Calculated properties

wurtzite GaN (0001) film sandwiched between short-circuited VO2-terminated SrVO3(001) electrodes, 8 cation planes thick, cubic perovskite SrVO3 strained to fit the film, abrupt single-domain model, planes counted from the interface that the polarization points away from
functional: r²SCAN+rVV10
remark: not checked against measurements; an electrode reconstructed
DOS(EF) of cation plane 7: 0.0052 per eV per cation
DOS(EF) of cation plane 8: 0.034 per eV per cation